Compound & Space group & Functional & Compression modulus [GPa] \\
\hline
GaGeSb2 & R-3m & PET-OMat-S (machine-learned potential) & 65 \\